PBEsol on HSE06 geometries gives Ta on Hf's site in HfO2 (Pca21) (charge -2, spin 1/2, about C1 symmetry, nucleus: O with 1 Ta at 2.06 Å and 2 Hf at 2.12 to 2.13 Å, 2.06 Å from the atom with the most spin) (remark: this charge is never the stable one; the electron may be partly the host's own) an isotropic ¹⁷O HFCC of 1.19 MHz, an anisotropic ¹⁷O hyperfine coupling constant b (A∥ = a + 2b) of -3.87 MHz, a CQ(¹⁷O) of 2.09 MHz and an integrated spin magnetization in the atom's Voronoi volume of 0.042 electrons.

DD-PBE0 on HSE06 geometries predicts that a defect pair of Zn at the Al position and Zn at the Al position (Zn_{Al}–Zn_{Al}) in α-Al2O3 (No. 167) (charge +1, spin 3/2, about C1 symmetry, nucleus: O with 3 Al at 1.85 to 1.97 Å and 1 Zn at 2.07 Å, 2.69 Å from the atom with the most spin) (remark: the ground state is unsure) has an isotropic ¹⁷O HFCC of -10.1 MHz, an anisotropic ¹⁷O hyperfine coupling constant b (A∥ = a + 2b) of -11.9 MHz, a CQ(¹⁷O) of -4.16 MHz and an integrated spin magnetization in the atom's Voronoi volume of 0.212 electrons.